Computed values

orthorhombic TiIrO4 [Cmmm, #65] was studied in SevenNet-0 (machine-learned potential), where its modulus of rigidity (Hill average) equals 68.62 GPa and its isotropic Young's modulus in the Voigt–Reuss–Hill (VRH) scheme equals 186.6 GPa.
Within GGA-PBEsol, orthorhombic YNb5VSn6 [Cmm2, #35] (remark: doubtful: it includes the strain energy of another functional's geometry) is found to have a ΔE_mix vs. P6/mmm YNb6Sn6 and P6/mmm YV6Sn6 of 8.980 meV atom⁻¹.
CoNi2Si6 [Immm] was studied in GGA-PBE, where its volume per atom equals 13.1 A^3/atom.
Within GGA-PBE, rhombohedral PdPtF6(11-20) surface [R-3, #148] (10.5 Å slab) is found to have a surface energy per unit area of 0.37 J m-2.
The point defect V_S^{×} (site 3 of 4) in orthorhombic NbW3S8 [Pmm2, #25] (relative to the pure elements, supercell of 24 atoms) was studied in r²SCAN+D3(BJ)-ATM+SOC (remark: doubtful: it includes the strain energy of another functional's geometry), where its energy of formation equals 3.29 eV.
YSi2 [P6/mmm] was studied in GGA-PBEsol, where its average DOS within approximately ±0.2 eV of the Fermi level equals 0.618 states/eV per atom.
triclinic Cu2Al5 [P-1, #2] was studied in WC, where its average DOS within approximately ±0.2 eV of the Fermi level equals 0.324 states/eV per atom.
The (001) surface of rock-salt SrO [Fm-3m] (12.8 Å film) was studied in rigid-ion Morse (force field), where its surface energy per unit area equals 0.59 J m-2.
orthorhombic ScVSiGe(010) surface [Pmc21, #26] (15.2 Å slab) was studied in GGA-PBEsol, where its average distance from each atom to its closest neighbor equals 2.514 Å, its slab thickness between the outermost nuclei equals 14.49 Å and its shortest interatomic distance equals 2.390 Å.
Within GGA-PBEsol, the (11-20) surface of InGaPSb [P3m1] (8.4 Å film) is found to have a surface energy per unit area of 0.50 J m-2.
Within GGA-PBEsol, Si substituting for Sb in half-Heusler ZrCoSb [F-43m] (1 in 8) is found to have a substitutional energy of 0.75 eV.
The point defect Ge_As in hexagonal Hf3As2S3 [P-62m, #189] (1/6 substitution) was studied in PET-OMat-S (machine-learned potential), where its substitutional energy equals 1.22 eV.
Within r²SCAN, the point defect In_Al (site 5 of 6) in trigonal ordered AlAs0.5P0.5 [P3m1, #156] (1/18 substitution) (remark: doubtful: it includes the strain energy of another functional's geometry) is found to have a substitutional energy of 0.69 eV.
AlGa5N6 [P31m] was studied in GGA-PBE, where its effective mass of electrons equals 0.19 mₑ.
Within GGA-PBE, orthorhombic TiRuO4(010) surface [Cmmm, #65] (10.0 Å slab) is found to have an average distance from each atom to its closest neighbor of 1.924 Å, a slab thickness between the outermost nuclei of 9.216 Å and a shortest interatomic distance of 1.824 Å.
Within RPBE, tetragonal ordered W0.5Mo0.5O3 [P4cc, #103] is found to have a calculated largest gap near EF of 0.313 eV and a calculated gap between the highest occupied and lowest unoccupied levels of 0.313 eV.
monoclinic TiSnSe4 [C2/m, #12] was studied in r²SCAN+rVV10 (remark: doubtful: it includes the strain energy of another functional's geometry), where its heat of formation equals -0.80 eV per atom.
A free-standing 2D crystal of rhombohedral WSTe [R3m, #160] (1L nanosheet) was studied in r²SCAN+rVV10 (remark: doubtful), where its EA equals 3.04 eV.
Within GGA-PBEsol, orthorhombic TiSnS4(110) surface [Imma, #74] (10.0 Å slab) is found to have a valence band maximum below the vacuum level of 6.20 eV.
The point defect Pb_Al in hexagonal LuAl3 [P63/mmc, #194] (1/18 substitution) was studied in LAK (remark: doubtful: it includes the strain energy of another functional's geometry), where its substitutional energy equals 1.60 eV.
tetragonal Ga3P2As(100) surface [I-4m2, #119] (3.9 Å slab) was studied in GGA-PBE (remark: doubtful: it includes the strain energy of another functional's geometry), where its surface energy per unit area equals 0.52 J m-2.
Within GGA-PBEsol, the point defect Cd_Ga (site 1 of 4) in trigonal GaAlAsSb [P3m1, #156] (1/12 substitution) is found to have a calculated gap between the highest occupied and lowest unoccupied levels of 0.000 eV.
Within LAK, tetragonal LaYSc2O6 [I-42m, #121] is found to have a calculated bandgap of 3.82 eV.
Within PBE+D3(BJ), hexagonal ordered In0.5Al0.5Te [P-6m2, #187] is found to have an elastic modulus C33 of 31.67 GPa, an elastic modulus C44 of 11.18 GPa, a frequency of the highest optical mode at Γ in the computed cell of 428.2 cm-1 and a ν (Hill average) of 0.243.